Computed values

When Bi₂La₂O₄I₃Br in I4mm is calculated with vdW-DF-C09 (remark: doubtful: it includes the strain energy of another functional's geometry), the energy of mixing from LaBiO2I2 and LaBiO2Br2 in the P4mm structure is 15.52 meV/atom.